Computed values

r²SCAN gives Ti_Si at the (114)[1-10] symmetric tilt grain boundary in C11b WSi$_2$ (A = 0.82 nm² per solute) (remark: not checked against measurements) a minimum segregation energy over all sites, relative to a substitutional site in bulk WSi$_2$ (negative if bound) of -1.48 eV. r²SCAN gives an O atom (bonded to 2 Ga and 1 Zn; 3.13 Å from the defect) at an O vacancy (charge 0; the missing O was bonded to 2 Ga and 1 Zn; nearest metals Ga at 1.6 Å, Ga at 1.6 Å, Zn at 2.4 Å, Zn at 3.2 Å and Zn at 3.6 Å) in In-Ga-Zn oxide (amorphous, 1:1:2 metal atomic ratio) (remark: not checked against measurements; a learned potential made the glass; with the core hole its sign may differ) an initial-state contribution to the O 1s binding energy shift from the average over O atoms in the defect-free film of -0.19 eV and a defect-induced initial-state shift in the O 1s binding energy of the same atom of -0.14 eV. B2GP-PLYP-D3(BJ)//ωB97X-D3(BJ) gives the gas-phase dissociative ionization e⁻ + As(NMe2)3 → As(NMe2)2 + NMe2⁺ + 2 e⁻ (remark: not checked against measurements; a ground state's spin is unsure; the ion is taken intact, though it has a lower isomer) an E$_{th}$ (thermochemical, 0 K) of 11.26 eV. transition-state theory on ωB97M-V//r2SCAN+rVV10 predicts that the reaction HexSH → C6H13S* + H* (by S-H scission; HexSH = hexanethiol) on amorphous HfO2 with 6.7 OH per nm² (1.19 nm² cell, gas at 10 Pa) (remark: r2SCAN+rVV10 missed its lab check on sticking probabilities; one patch of a glass that a learned potential made; other bonds change too; with estimated vibrations) has a log10 of the forward rate constant from the adsorbed state (s⁻¹) at 250 °C of 7.5. r2SCAN on r2SCAN+rVV10 geometries gives the reaction Si-N + H2 → Si-H + H-N of one molecule with one Si-N bond in Si$_{52}$N$_{56}$H$_{16}$ model of Si-rich a-SiN:H with 13% hydrogen content (at one 1.79 Å bond picked for a low product, with the attacked Si bonded to 3 N and 1 Si, and the leaving N to 3 Si at angles of 111° and 128° to the bond) (remark: barely checked against measurements; the glass is a bond-switching model; probably about 0.2 eV too low, to judge by coupled cluster on molecules) an E$_{TS}$ (vs. free gas + empty glass) of 1.97 eV and a barrier to reaction from the molecule's energetically most favourable state beside the bond of 1.70 eV. transition-state theory on rev-vdW-DF2//r2SCAN+rVV10 predicts that the reaction C5H13O2Si* + H2O → C5H14O3Si + H* at a full inhibitor layer of trimethoxy(propyl)silane (bound by Si(nPr)(OMe)3 → SiC5H13O2* + CH2O* + ½ H2; 2.0 per nm²) on bare W(110) (1.48 nm² cell, gas at 10 Pa) (remark: r2SCAN+rVV10 missed its lab check on layers' densities and losses; a lower path may exist; other bonds change too; the loss may only thin the layer; the reference surface relaxed to a lower form; with estimated vibrations) has a log10(r$_{net}$ / s⁻¹) per site at 150 °C, competing reactions neglected of -9.0, a log10(r$_{net}$ / s⁻¹) per site at 250 °C, competing reactions neglected of -7.1, a log10(r$_{net}$ / s⁻¹) per site at 350 °C, competing reactions neglected of -5.8 and a log10(r$_{net}$ / s⁻¹) per site at 450 °C, competing reactions neglected of -4.9. GGA-PBEsol predicts that the 1/2⟨111⟩ dislocation with its line parallel to the Burgers vector in cubic Nb (niobium metal) (Im-3m, #229) (b = 1/2⟨111⟩, line direction ⟨111⟩, dislocation dipole array with core separation 24 Å) (remark: not checked against measurements) has an E$_c$ at r$_0$ = b of 0.167 eV/Å, a dislocation energy per unit length, including core and elastic contributions of 0.390 eV/Å, a prelogarithmic energy factor of 0.141 eV/Å and an excess volume per unit length of dislocation line of 1.9 Å³/Å. LAK on r2SCAN geometries predicts that an In atom (bonded to 6 O at 2.11 to 2.32 Å) in amorphous InGaZnO$_4$ (a-InGaZnO$_4$) (defect-free, melt-quenched sample 3) (remark: such values missed their lab check, which had only other elements; a learned potential made the glass) has a ¹¹⁵In quadrupolar coupling constant C_Q of -177 MHz. PBEsol ΔSCF on r2SCAN+rVV10 geometries gives a B atom (in BCl2; bonded to 2 Cl, and to O of the surface) of reacted BCl3 (split into BCl2 (on O and Ru) and Cl (on Ru)) on Ru(0001) surface with a 1/4 ML p(2×2) oxygen adlayer in hcp hollow sites (surface coverage 0.99 nm⁻²) (remark: its lab check passed, but had no case like this; other products may be lower) a B 1s core-level binding energy relative to E$_F$ (calibrated against one experimental peak) of 191.43 eV. detailed balance with unit sticking on optB88-vdW//rev-vdW-DF2 gives CH2NH adsorbed on Al/Ni-terminated NiAl(110) (remark: the same calculation in rev-vdW-DF2 missed its lab check on binding energies) a common logarithm of the desorption rate coefficient k$_{des}$ in s⁻¹ at 200 °C of 5.6, a common logarithm of the desorption rate coefficient k$_{des}$ in s⁻¹ at 300 °C of 7.7 and a common logarithm of the desorption rate coefficient k$_{des}$ in s⁻¹ at 400 °C of 9.2. r²SCAN predicts that an O atom (bonded to 3 Ga and 1 Zn at 1.91 to 2.11 Å) in In-Ga-Zn oxide (amorphous, 2:3:1 metal atomic ratio) (defect-free, melt-quenched sample 1) (remark: such values missed their lab check; a learned potential made the glass) has a ¹⁷O C_Q of 2.38 MHz and an asymmetry η$_Q$ of the quadrupole coupling tensor of 0.80. HSE predicts that polar orthorhombic (Pca21) HfO2 with Al on 12.5% of the cation sites and compensating vacancies on 3.12% of the O sites, with the dopants filling adjacent cation planes in turn, normal to the polar phase's b axis (stress-free, Hf28Al4O62 cell) (remark: not checked against measurements) has a bulk modulus (Voigt–Reuss–Hill average) of 191 GPa and a polycrystalline shear modulus in the Hill approximation of 97 GPa. r²SCAN gives a primary knock-on oxygen atom in Al$_2$O$_3$ (aluminum oxide) (corundum lattice, primary knock-on atom with 4 bonds to Al, 190-atom simulation cell at 0 K, initial velocity along [-0.57 1 -0.43 -0.25], 48° off the direction of a bond partner, impact parameter 1.1 Å for the O atom 4.5 Å ahead, one run at a recoil energy of 32.6 eV) (remark: not checked against measurements) a trajectory maximum of E$_{pot}$ − E$_{pot}$(perfect crystal) of 24.04 eV. a mean-field microkinetic model on r2SCAN+rVV10//rev-vdW-DF2 (worse than guessing on published processes) predicts that the Co(tmeda)Cl$_2$/purge/Si$_3$H$_8$/purge thermal ALD process for CoSi$_2$ on CoSi$_2$(111) (Si termination) (doses: 10 Pa for 2 s then 100 Pa for 10 s, with 5 s purges, tmeda: tetramethylethylenediamine) (remark: this model missed its lab check; growth from the precursor alone may be false; the precursor already loosens a ligand as it lands; the model has no sink for the precursor's carbon, so any that stays limits growth; no sign that the precursor is stable; some by-products' volatility is assumed; saturation is unsure, as dense layers rebuild the surface; a dose's limit may be the assumed depth at some temperatures) has a highest temperature of the ALD window, scanned from 50 to 400 °C of 400 °C. r²SCAN gives an O atom (bonded to 3 Ga; 3.71 Å from the defect) at an O vacancy (charge +2; the missing O was bonded to 3 Ga; nearest metals Ga at 2.4 Å, Ga at 2.5 Å, Ga at 2.6 Å, Ga at 3.5 Å and Ga at 3.5 Å) in amorphous Ga2O3 (remark: such values missed their lab check; a learned potential made the glass; includes a lasting rearrangement of the glass) a ¹⁷O C_Q of 4.43 MHz and an asymmetry η$_Q$ of the quadrupole coupling tensor of 0.68. GGA-PBEsol predicts that (Ga, Nb) co-doped SrHfO$_3$ perovskite (1 Ga and 1 Nb on Hf sites per 8 f.u.) (lowest arrangement found, stress-free, space group P-1, pseudocubic axes a ≤ b ≤ c, single domain at 0 K and fixed strain) (remark: not checked against measurements) has an ε$_r$ along c between E = −1 and +1 MV/cm of 37.5, a P$_c$(E$_c$ = 1 MV/cm) − P$_c$(0) for a field along c of 3.23 μC/cm² and an energy storage density at 1 MV/cm along c of 1.62 J/cm³.